DFT results

optB88-vdW//rev-vdW-DF2 run on SiBr2Cl2* → SiBr2Cl* + Cl* on the Sc/Si-terminated ScSi(010) surface (lattice constants c < a < b) (remark: the same calculation in rev-vdW-DF2 missed its lab check; it probably has a faster way to split; only an estimate, as no saddle converged; a reactant or product has no intact minimum) finished: energy of the transition state relative to the gas-phase reactant = -0.62 eV
LAK on r²SCAN geometries run on amorphous InGaZnO_x (In/Ga/Zn molar ratio 3/2/1), O atom (bonded to 4 In; 2.77 Å from the defect) at an O vacancy holding one H (charge +1; as H on metal; the missing O was bonded to 3 In; nearest metals In at 2.0 Å, In at 2.5 Å, In at 3.2 Å, In at 3.3 Å and Ga at 3.5 Å) (remark: such values missed their lab check; a learned potential made the glass) finished: quadrupole coupling C_Q of ¹⁷O = -2.45 MHz